Formula  Space group  System  Functional  Result  experiment
rhombohedral K3NaCrCl6  R-3m  at 2 GPa  r2SCAN  length of lattice vector a 12.32 Å; lattice constant c 6.559 Å; ρ_calc 2.340 g/cm3; mean nearest-neighbour distance 2.660 Å; d_min(Cl–first shell) 2.507 Å; longest center-to-vertex distance in the Cl coordination polyhedron 2.507 Å  -
monoclinic ordered PtS0.5Se1.5  P2/m  -  PBE+D3(BJ)  length of lattice vector a 6.447 Å; cell parameter along the b axis 3.720 Å; lattice constant c 9.596 Å; ρ_calc 9.512 g/cm3; mean nearest-neighbour distance 2.466 Å; angle β between the conventional lattice vectors a and c 90.26 deg  -
cubic PbBrI  F-43m  at 4 GPa  PBEsol  length of lattice vector a 7.304 Å; ρ_calc 7.058 g/cm3; mean nearest-neighbour distance 3.163 Å  -
orthorhombic HfFeSn  Pnma  -  PBE  length of lattice vector a 6.691 Å; cell parameter along the b axis 4.410 Å; lattice constant c 7.348 Å  -
TiSi  Cmmm  -2.4% uniaxial strain along [001]  PBE  length of lattice vector a 3.673 Å; cell parameter along the b axis 4.282 Å; lattice constant c 3.711 Å; ρ_calc 4.322 g/cm3; mean nearest-neighbour distance 2.611 Å; d_min(Ti–first shell) 2.611 Å  unstrained TiSi (orthorhombic, Pnma): density 4.24 g/cm³
orthorhombic ordered Ba0.5Sr0.5Hf0.5Ti0.5O3  Pmmm  -1% uniaxial strain along [001]  PBEsol  length of lattice vector a 4.060 Å; cell parameter along the b axis 5.706 Å; lattice constant c 5.634 Å; ρ_calc 6.963 g/cm3; mean nearest-neighbour distance 2.146 Å; d_min(O–first shell) 1.947 Å  -
rhombohedral RhCo  R-3m  +0.8% uniaxial strain along [0001]  PBEsol  length of lattice vector a 2.600 Å; lattice constant c 12.58 Å; ρ_calc 10.95 g/cm3; mean nearest-neighbour distance 2.579 Å; d_min(Co–first shell) 2.579 Å; longest center-to-vertex distance in the Co coordination polyhedron 2.600 Å  -
Pb2ZrTiO6  Pmm2  -  PBE  length of lattice vector a 4.034 Å; cell parameter along the b axis 7.987 Å; lattice constant c 4.451 Å; ρ_calc 7.520 g/cm3; mean nearest-neighbour distance 2.044 Å  -